Simulation summary

TaNbN2 (Pmm2, #25)
functional: PET-OMat-S (machine-learned potential)
Hill-averaged shear modulus GH: 216.4 GPa
E_VRH: 532.6 GPa
VRH Poisson's ratio: 0.231
polycrystalline longitudinal elastic wave velocity vl: 7.377 km/s
aggregate shear-wave velocity VS: 4.365 km/s
θD from the mean sound velocity: 646.6 K

CoNiB (Ima2, #46)
functional: PET-OMat-S (machine-learned potential)
Hill-averaged shear modulus GH: 104.7 GPa
E_VRH: 276.5 GPa
VRH Poisson's ratio: 0.320
polycrystalline longitudinal elastic wave velocity vl: 6.955 km/s
aggregate shear-wave velocity VS: 3.576 km/s
θD from the mean sound velocity: 580.1 K

In2GaAl2As5 (R3m, #160)
functional: PBEsol
Hill-averaged shear modulus GH: 33.49 GPa
E_VRH: 85.53 GPa
single-crystal elastic constant C11: 114.4 GPa
single-crystal elastic constant C12: 40.82 GPa
single-crystal elastic constant C13: 34.83 GPa
single-crystal elastic constant C33: 125.9 GPa

TbYNi4 (F-43m, #216)
functional: PET-OMat-S (machine-learned potential)
Hill-averaged shear modulus GH: 45.85 GPa
E_VRH: 121.7 GPa
single-crystal elastic constant C11: 164.2 GPa
single-crystal elastic constant C12: 93.71 GPa
single-crystal elastic constant C44: 54.69 GPa

RbSb2S4 (P-1)
functional: PET-MAD-S 1.6+D3(BJ) (machine-learned potential)
remark: doubtful: it relaxed to a cell whose proportions differ from the given one's by over 8%
Hill-averaged shear modulus GH: 10.99 GPa
E_VRH: 27.55 GPa
highest Γ-point phonon frequency of the simulation cell: 457.3 1/cm
VRH Poisson's ratio: 0.253
polycrystalline longitudinal elastic wave velocity vl: 2.863 km/s
aggregate shear-wave velocity VS: 1.647 km/s

W2MoSi6 (C222, #21)
functional: PBEsol
remark: doubtful
Hill-averaged shear modulus GH: 158.4 GPa
E_VRH: 386.5 GPa
VRH Poisson's ratio: 0.220
polycrystalline longitudinal elastic wave velocity vl: 7.103 km/s
aggregate shear-wave velocity VS: 4.254 km/s
θD from the mean sound velocity: 591.0 K

Mg4CdS5 (I-4m2, #119)
functional: PET-OMAD-S (machine-learned potential)
Hill-averaged shear modulus GH: 17.16 GPa
E_VRH: 46.75 GPa
single-crystal elastic constant C11: 85.22 GPa
single-crystal elastic constant C12: 35.18 GPa
single-crystal elastic constant C13: 50.35 GPa
single-crystal elastic constant C33: 68.12 GPa

ScGaN2 (P4/mmm, #123)
functional: MACE-MPA-0 (machine-learned potential)
Hill-averaged shear modulus GH: 111.1 GPa
E_VRH: 279.4 GPa
single-crystal elastic constant C11: 386.6 GPa
single-crystal elastic constant C12: 67.92 GPa
single-crystal elastic constant C13: 131.1 GPa
single-crystal elastic constant C33: 296.4 GPa